DFT results

Compound, Space group, Case, Theory, Magnetic moment [μB per atom]
α′-FeCo(1 1 0) surface, -, 12.1 Å thick layer, PBEsol, 2.25
RuAg2, Fm-3m, -, PBE, 0.63